{"formula": "gas-phase ion-pair formation e⁻ + MoCl4(OMe) → MoCl4⁻ + OCH3⁺ (rearranged) + e⁻", "xc": "r2SCAN-D4//ωB97X-D3(BJ)", "remark": "not checked against measurements", "thermodynamic energy threshold E_thr at 0 K [eV]": 7.21}
{"formula": "F-43m GaAs host with silicon incorporated at 3.7% of the arsenic lattice positions (8.1×10²⁰ cm⁻³)", "case": "periodic array of neutral dopants, at the undoped r2SCAN lattice, no spin-orbit coupling", "xc": "TASK on r2SCAN geometries", "remark": "not checked against measurements", "Fermi-surface band velocity as a fraction of the undoped band's, corrected for folding by the dopant superlattice": 1, "unfolded spectral weight at the Fermi wave vector kF [%]": 92, "Si-projected weight of the band at EF [%]": 5.4, "replaced-atom character of the undoped band at the Fermi surface [%]": 2.7}
{"formula": "amorphous indium gallium oxide with an atomic In:Ga ratio of 1:1", "case": "O atom (bonded to 3 In; 2.95 Å from the defect) at an O vacancy holding one H (charge -1; as H on metal; the missing O was bonded to 3 In; nearest metals In at 1.7 Å, In at 1.9 Å, In at 2.4 Å, Ga at 3.4 Å and In at 3.4 Å)", "xc": "DFT-r2SCAN", "remark": "such values missed their lab check; a learned potential made the glass; metals trap two of the electrons, and in HSE06 such forms are almost never as stable as charge +1", "¹⁷O NMR quadrupolar coupling parameter C_Q [MHz]": 3.72, "asymmetry ηQ of the quadrupole coupling tensor": 0.41}
{"formula": "4H-SiC (P63mc) doped with 7.6×10²⁰ cm⁻³ P (1.56% of the Si sublattice)", "case": "periodic array of neutral dopants, site beside 4 C (quasi-cubic), at the undoped r2SCAN lattice, site symmetry 3m, no spin-orbit coupling", "xc": "LAK on r2SCAN geometries", "remark": "the same calculation in HSE06 missed its lab check; another form is close in energy, and other methods may prefer it", "m*_opt (undoped host, rigid bands, same electron concentration) [m₀]": 0.433, "bare plasma energy for the same number of electrons in the rigid bands of the undoped host [eV]": 1.55}
{"formula": "benzene adsorbed on bare α-Al2O3(0001)", "case": "coverage 0.73 per nm², intact", "xc": "RPBE-D3//r2SCAN+rVV10", "adsorption energy, defined as E(adsorbate/surface) − E(surface) − E(free adsorbate) [eV]": -0.91}
{"formula": "LuPdAl", "sg": "P-62m", "case": "(0001) top surface, current along [11-20], single crystal with fully diffuse surfaces", "xc": "PBEsol + a Boltzmann size-effect model", "remark": "not checked against measurements; its bulk resistivity comes from a calculation that missed its lab check; the lattice has imaginary phonons at 295 K in one or more functionals", "resistivity of a 5 nm wide square wire at 295 K [uOhm cm]": 68.7, "resistivity of a 10 nm wide square wire at 295 K [uOhm cm]": 53.7, "resistivity of a 20 nm wide square wire at 295 K [uOhm cm]": 46.0}
{"formula": "substitutional F_O defect at the (010) 180° domain wall of Pca2_1 HfO2", "case": "with the tetragonal pattern reversed and the polar layers in register, which is locally Pbca, charge +1, defect at (0.25, 0.75, 0.25) of the non-polar parent's cell, 3-fold O site, one defect per 53 Å² of wall", "xc": "r2SCAN+rVV10", "remark": "not checked against measurements; uncorrected for its images' field, which can attract the wall", "Eb to the domain wall (positive if attractive) [eV]": 0.000, "abs(E_domain 1 − E_domain 2) of the defect [eV]": 0.000}
{"formula": "IGZO", "sg": "P2/m", "case": "gallium–oxygen complex (Ga_{Zn}–O_{i}), with its cations ordered, in its lowest form at each charge", "xc": "DFT-HSE06", "remark": "not checked against measurements", "lowest eigenvalue of the elastic dipole tensor in charge state -1, with the Fermi level at the VBM (positive for lattice expansion) [eV]": 3.9, "P2 (principal elastic dipole components ordered P1 ≤ P2 ≤ P3, positive = expansive), q = -1, EF = E_VBM [eV]": 15.0, "largest principal value of the elastic dipole tensor in charge state -1 with the Fermi level at the VBM (positive for lattice expansion) [eV]": 18.4}
{"formula": "a 6-atom Mo cluster on bare RuO2(110)", "case": "lowest form found, unreacted with the surface", "xc": "r2SCAN+rVV10", "remark": "this method missed its lab check; a much lower form may have been missed; a larger cell may hold a lower, longer shape; rests on an intact structure that is metastable against reacting with the surface; the slab's magnetism may be an artefact; the heaped form may be barely stable, or a saddle", "dissociation energy into adsorbed 4-atom and 2-atom clusters [eV]": 0.08}
{"formula": "NH2/NH-terminated β-Si3N4(0001) (6.0 NH2 nm⁻², 6.0 NH nm⁻²)", "case": "reaction N-H* + MoCl5 → N-MoCl4* + HCl (first ligand exchange), 1.50 nm² cell", "xc": "rev-vdW-DF2//r2SCAN+rVV10", "remark": "not checked against measurements; includes a rearrangement after desorption; other bonds change too", "desorption energy of the gas-phase product [eV]": -0.74}
{"formula": "silicon", "case": "boron–selenium complex (B_{Si}–Se_{Si}), charge +1, C3v symmetry, local vibrational mode: the only one, 2-fold degenerate", "xc": "PBEsol at r2SCAN's lattice", "vibrational wavenumber in the harmonic approximation using a cell with 64 sites [cm^-1]": 643}
{"formula": "fragmentation of AlH into aluminum and hydrogen atoms in the vapor phase", "xc": "CCSD(T)//ωB97X-D3(BJ)", "remark": "not checked against measurements", "0 K bond dissociation energy [eV]": 3.06}
{"formula": "dissociative ionization of gaseous MoH(CO)5 into Mo(CO)5 + H⁺ + 2 e⁻ by electron impact", "xc": "B2GP-PLYP-D3(BJ)//ωB97X-D3(BJ)", "remark": "not checked against measurements", "thermodynamic energy threshold E_thr at 0 K [eV]": 14.94}
{"formula": "amorphous In-Ga-Zn oxide (In:Ga:Zn = 1:1:4)", "case": "O atom (bonded to 1 In and 3 Zn; 3.96 Å from the defect) at interstitial H (charge -1; as a hydroxyl; nearest metals Zn at 2.5 Å, In at 2.5 Å, Zn at 2.6 Å, Zn at 2.6 Å and In at 2.7 Å)", "xc": "LAK on r2SCAN geometries", "remark": "such values missed their lab check; a learned potential made the glass; it may ionize in a larger cell; metals trap two of the electrons, and in HSE06 such forms are almost never as stable as charge +1; includes a lasting rearrangement of the glass", "¹⁷O NMR quadrupolar coupling parameter C_Q [MHz]": 2.25}
{"formula": "F at the Σ11 (113)[1-10] symmetric tilt grain boundary in fcc Cu", "case": "substituting for Cu, 4.72 solute atoms per nm²", "xc": "PBEsol + Landauer transport", "remark": "the same calculation in r2SCAN missed its lab check on pure metals' clean boundaries; may not be converged", "change in specific resistance relative to the clean grain boundary [fΩ m²]": 0.475, "specific resistance [fΩ m²]": 0.540, "mean electron reflection probability [%]": 38.0, "Landauer conductance per unit area [×10¹⁵ S/m²]": 0.7039}
{"formula": "Hf-substituted wurtzite Al0.75Sc0.25N (cation-site fraction 6.25%) with compensating cation vacancies (cation-site fraction 2.08%)", "case": "(0001) film at -2% biaxial strain, one quasi-random Al32Sc12Hf3N48 cell", "xc": "DFT-r2SCAN", "remark": "the same calculation in r2SCAN+rVV10 missed its lab check", "ordinary component of the high-frequency dielectric tensor, E ⊥ c": 4.95, "electronic contribution-only relative permittivity ε∞,33, 3 ∥ c": 5.22}
{"formula": "polar orthorhombic (Pca21) Hf0.5Zr0.5O2 with Si on 6.25% of the cation sites", "case": "(111) film at -2% biaxial strain, one quasi-random Hf15Zr15Si2O64 cell", "xc": "DFT (LDA)", "remark": "not checked against measurements; linear only in small fields", "εr^S (static, mean)": 27.9, "out-of-plane static relative permittivity of the film, strain-clamped": 30.8, "εaa(0) at fixed strain, a being the long axis": 19.1, "low-frequency dielectric constant along [010], clamped cell": 28.2, "static relative permittivity εr along the polar c-axis at constant strain": 36.2}
{"formula": "gaseous i-C3F7", "case": "name: heptafluoroisopropyl radical", "xc": "B2GP-PLYP-D3(BJ)//ωB97X-D3(BJ)", "remark": "not checked against measurements", "vertical ionisation energy (VIE) [eV]": 10.91, "vertical electron affinity EA_v [eV]": 1.53, "VDE (anion) [eV]": 3.32}
{"formula": "neutral O atom interacting with a neutral Rh atom in vacuum", "case": "lowest electronic state found, spin-unrestricted", "xc": "scalar-relativistic Hartree-Fock", "remark": "unlike r2SCAN's", "number of spin-up minus spin-down electrons with the atoms 0.6 Å apart": 3, "number of spin-up minus spin-down electrons with the atoms 0.7 Å apart": 3, "number of spin-up minus spin-down electrons with the atoms 0.8 Å apart": 3, "number of spin-up minus spin-down electrons with the atoms 0.9 Å apart": 3, "number of spin-up minus spin-down electrons with the atoms 1 Å apart": 3}
{"formula": "uncharged 180° domain wall in an SnS-type monolayer of SnTe", "case": "at +4% strain along the armchair axis with the other axis held, started between two rows, two walls per 10 cells", "xc": "r2SCAN+rVV10", "remark": "not checked against measurements; the wall may be at a saddle, and functionals differ widely", "domain wall energy (negative if stripe domains are favored) [meV/Å]": 46.20, "wall width (from the steepest gradient between rows) [Å]": 8.3, "polar displacement ratio u_max/u0 (peak between walls over uniform layer)": 0.98}
{"formula": "Ru monomer on Co(0001) with a quarter of the first-layer atoms replaced by Pd", "xc": "RPBE", "remark": "the same calculation in r2SCAN+rVV10 missed its lab check on metal adatoms; the added element's arrangement is assumed", "Eb of the adatom relative to the free atom (negative = bound) [eV]": -4.327}
{"formula": "bixbyite indium oxide", "sg": "Ia-3", "case": "iron substitutional on indium, on the In site with 6 O neighbours at a mean 2.19 Å, net spin 4 μB at charge +1 and 5 μB at charge 0", "xc": "HISS", "remark": "such values missed their lab check", "Eem for electron capture at q = +1 (vertical, if radiative) [eV]": 1.56}
{"formula": "(CH3)3CN adsorbed on Mo/Si-terminated tetragonal MoSi2(110)", "xc": "rev-vdW-DF2", "net Bader charge of the adsorbate [e]": -1.38, "adsorbate-induced work function change, one adsorbate per 1.25 nm² [eV]": -0.53, "harmonic ν_max of the adsorbate [cm^-1]": 3010}
{"formula": "gas-phase reaction Mg(SiMe3)Cl → MgCl + SiMe3", "xc": "a collision-limit estimate on CCSD(T)//PBE0-D3(BJ)", "remark": "not checked against measurements", "log10 of the upper limit to the high-pressure-limit rate constant (s⁻¹) at 200 °C": -8.4, "log10 of the upper limit to the high-pressure-limit rate constant (s⁻¹) at 300 °C": -3.7, "log10 of the upper limit to the high-pressure-limit rate constant (s⁻¹) at 400 °C": -0.5}
{"formula": "amorphous indium zinc oxide with an atomic In:Zn ratio of 1:1", "case": "In atom (bonded to 6 O; 2.30 Å from the defect) at an O vacancy holding one H (charge +1; as H on metal; the missing O was bonded to 3 In and 1 Zn; nearest metals In at 2.0 Å, In at 2.3 Å, In at 2.5 Å, Zn at 2.6 Å and Zn at 2.6 Å)", "xc": "DFT-r2SCAN", "remark": "such values missed their lab check, which had only other elements; a learned potential made the glass; the sign means little, as η is near 1", "C_Q(¹¹⁵In) [MHz]": 152, "asymmetry ηQ of the quadrupole coupling tensor": 0.97}
{"formula": "H interstitial near where Al2SiO5 meets the (0001) face of GaN", "case": "5.1 Å into the GaN from interface 2, the N face, (000-1), of GaN against Al2SiO5, bonded to 1 Ga + 1 N at charge +1, bonded to 3 Ga at charge -1", "xc": "DFT-HSE06", "remark": "one site in one model; this method missed its lab check", "(+1/-1) charge transition level above the VBM of GaN [eV]": 2.77, "E_CBM(GaN) − ε(+1/-1) [eV]": 0.44, "+1/-1 trap level above the valence band edge of amorphous Al2SiO5 [eV]": 3.72, "CTL (+1/-1) depth below the a-Al2SiO5 CBM [eV]": 2.00}
{"formula": "wurtzite AlN with B on 4.17% of the cation sites", "case": "(0001) film at -3% biaxial strain, one quasi-random Al46B2N48 cell", "xc": "DFT-r2SCAN", "remark": "not checked against measurements", "lattice constant a [Å]": 2.993, "c-axis lattice constant [Å]": 5.023}
{"formula": "sulfur at the (10-12)[1-210] symmetric tilt grain boundary in hcp ruthenium", "case": "substituting for Ru 2.9 Å from the boundary plane, one solute atom per 0.69 nm²", "xc": "DFT-r2SCAN", "remark": "this method missed its lab check", "solute segregation energy, referenced to a substitutional site in bulk Ru (negative values favour segregation) [eV]": -0.56}
{"formula": "electron-impact fragmentation of BHI2 gas into the cation BHI⁺ and the atomic anion I⁻", "xc": "CCSD(T)//ωB97X-D3(BJ)", "remark": "not checked against measurements", "thermodynamic energy threshold E_thr at 0 K [eV]": 7.77}
{"formula": "splitting of AlH(CH3)2Br* into AlH(CH3)Br* and CH3* on the Al3Ta(110) surface with aluminum as the outermost layer", "xc": "rev-vdW-DF2", "remark": "the barrier may be too low, as DFT didn't follow the whole path", "stretched Al-C bond length in the TS geometry (bond breaking) [Å]": 2.61, "absolute value of the transition-state imaginary frequency, frozen slab [cm^-1]": 54, "q_ads(TS), net Bader charge [e]": -1.35, "E_ZPE(TS) − E_ZPE(IS) [eV]": -0.02}
{"formula": "interstitial H in amorphous In-Ga-Zn oxide (In:Ga:Zn = 2:1:2)", "case": "charge -1, as a hydroxyl whose O is bonded to Zn at 2.06 Å, In at 2.17 Å, In at 2.36 Å, with the next O 1.68 Å from H", "xc": "DFT-r2SCAN", "remark": "a learned potential made the glass; this method's wavenumbers just missed their lab check", "harmonic vibrational frequency of the O-H stretch [cm^-1]": 3130, "length of the O–H bond [Å]": 0.993, "QB(H) [e]": 0.60}
{"formula": "O interstitial in 1:1:2 (In:Ga:Zn) amorphous In-Ga-Zn oxide", "case": "at a site where it rests at charge 0 as a peroxide ion, with O bonded to Zn at 1.98 Å, In at 2.30 Å, In at 2.33 Å, and O bonded to Zn at 2.05 Å, Zn at 2.30 Å", "xc": "DFT-HSE06", "remark": "a learned potential made the glass; not checked against measurements, and a related check on crystals missed; a single hole may be bound too weakly; one site in one model", "(0/-) defect level below the bottom of the conduction band [eV]": 1.09, "(-/2-) defect level below the bottom of the conduction band [eV]": 1.58, "acceptor ionization energy (0/-) [eV]": 1.34, "(-/2-) defect level above the top of the valence band [eV]": 0.85}